Σ11(332)[1-10] symmetric tilt boundary of an fcc Au bicrystal | r2SCAN (remark: this method missed its lab check) | grain boundary energy: 0.331 J/m² | excess volume per area: 0.30 Å
(10-12) boundary between twin-related grains of WC in the WC crystal structure | PBEsol (remark: not checked against measurements) | grain boundary energy: 2.373 J/m²
Σ3 (110)/(114)[1-10] asymmetric tilt grain boundary in rock-salt TiC | r2SCAN (remark: not checked against measurements; may depend on the cell's size) | grain boundary energy: 1.923 J/m² | excess volume per area: 0.24 Å
Σ51 (117)[1-10] symmetric tilt grain boundary in diamond-cubic Ge | PBEsol (remark: not checked against measurements; may depend on the cell's size) | grain boundary energy: 0.435 J/m²
hcp-Ru symmetric tilt GB, GB plane (10-14), tilt axis [1-210] | PBEsol (remark: the same calculation in r2SCAN missed its lab check) | grain boundary energy: 1.972 J/m²
Σ7 (0001) twist grain boundary in hcp Re | RPBE (remark: the same calculation in r2SCAN missed its lab check) | grain boundary energy: 0.854 J/m²
(501) boundary between β-Sn grains tilted symmetrically about [010] | r2SCAN (remark: this method missed its lab check; r2SCAN puts another bulk phase lower; a lower structure may exist; may depend on the cell's size; sensitive to the k-points) | grain boundary energy: 0.186 J/m² | excess volume per area: 0.05 Å
hcp-Os symmetric tilt GB, GB plane (30-34), tilt axis [1-210] | PBEsol (remark: the same calculation in r2SCAN missed its lab check) | grain boundary energy: 2.426 J/m²
Σ13 (001) twist grain boundary in fcc Cu | RPBE (remark: the same calculation in r2SCAN missed its lab check) | grain boundary energy: 0.610 J/m²
Σ13 (510)[001] symmetric tilt grain boundary in bcc Mo | r2SCAN (remark: this method missed its lab check) | grain boundary energy: 1.951 J/m² | excess volume per area: 0.21 Å
hcp-Zr symmetric tilt GB, GB plane (11-22), tilt axis [1-100] | RPBE (remark: the same calculation in r2SCAN missed its lab check; a lower structure may exist; the boundary is a wide layer; sensitive to the k-points) | grain boundary energy: 0.237 J/m²
the Σ29 (520)[001] symmetric tilt grain boundary in CsCl-type NiAl | RPBE (remark: not checked against measurements) | grain boundary energy: 1.102 J/m²
asymmetric 45° (-2 0 1)/(-9 1 2) boundary in a θ-CuAl2 bicrystal | r2SCAN (remark: not checked against measurements) | grain boundary energy: 0.48 J/m²
Σ31 (7-32)[11-2] symmetric tilt grain boundary in CsCl-type RuAl | r2SCAN (remark: not checked against measurements) | grain boundary energy: 1.788 J/m² | excess volume per area: 0.31 Å
the Σ59 (7-13)[11-2] symmetric tilt grain boundary in CsCl-type IrAl | PBEsol (remark: not checked against measurements) | grain boundary energy: 1.570 J/m²
Σ37 (750)[001] symmetric tilt grain boundary in fcc Al | PBEsol (remark: the same calculation in r2SCAN missed its lab check) | grain boundary energy: 0.493 J/m²
Σ41 (540)[001] symmetric tilt grain boundary in bcc W | RPBE (remark: the same calculation in r2SCAN missed its lab check) | grain boundary energy: 1.745 J/m²
the Σ33 (441)[1-10] symmetric tilt grain boundary in rock-salt TiN | RPBE (remark: not checked against measurements) | grain boundary energy: 1.996 J/m²
TaN (30-35) twin boundary (WC type) | r2SCAN (remark: not checked against measurements; a lower structure may exist) | grain boundary energy: 2.2 J/m² | excess volume per area: 0.37 Å
asymmetric 48.2° grain boundary (5 -7 1)/(-1 -1 1) (Σ15) in fluorite CoSi2 | PBEsol (remark: not checked against measurements) | grain boundary energy: 1.04 J/m²
Σ21 (111) twist grain boundary in diamond-cubic C | r2SCAN (remark: not checked against measurements) | grain boundary energy: 3.447 J/m² | excess volume per area: 0.14 Å
Σ7 (111) twist grain boundary in diamond-cubic Si | r2SCAN (remark: not checked against measurements; may depend on the cell's size) | grain boundary energy: 0.588 J/m² | excess volume per area: 0.16 Å
Σ3 (112)[1-10] symmetric tilt grain boundary in rock-salt HfN | r2SCAN (remark: not checked against measurements) | grain boundary energy: 1.732 J/m² | excess volume per area: 0.78 Å
Σ9 (110) twist grain boundary in fcc Rh | RPBE (remark: the same calculation in r2SCAN missed its lab check) | grain boundary energy: 1.511 J/m²
(-121) twin boundary in the monoclinic phase of ZrO2 | PBEsol (remark: not checked against measurements; a lower structure may exist) | grain boundary energy: 1.486 J/m²
(21-34) twin in WC-type MoP | PBEsol (remark: not checked against measurements) | grain boundary energy: 1.815 J/m²
the Σ41 (443)[1-10] symmetric tilt grain boundary in bcc Ta | RPBE (remark: the same calculation in r2SCAN missed its lab check; may depend on the cell's size) | grain boundary energy: 1.318 J/m²
the Σ25 (430)[001] symmetric tilt grain boundary in rock-salt MgO | r2SCAN (remark: not checked against measurements; may depend on the cell's size) | grain boundary energy: 1.550 J/m² | excess volume per area: 0.32 Å
the (20-23)[1-210] symmetric tilt grain boundary in hcp Ti | PBEsol (remark: the same calculation in r2SCAN missed its lab check) | grain boundary energy: 0.635 J/m²
Σ21(4-21)[11-2] STGB in fcc Ir | PBEsol (remark: the same calculation in r2SCAN missed its lab check) | grain boundary energy: 1.926 J/m²
asymmetric 40° grain boundary (8 -5 2)/(1 -3 1) in L10 TiAl | r2SCAN (remark: not checked against measurements; sensitive to the k-points; its electronic or magnetic state is unsure) | grain boundary energy: 1.1 J/m²
Σ13 (510)[001] symmetric tilt grain boundary in bcc Nb | r2SCAN (remark: this method missed its lab check) | grain boundary energy: 1.105 J/m² | excess volume per area: 0.14 Å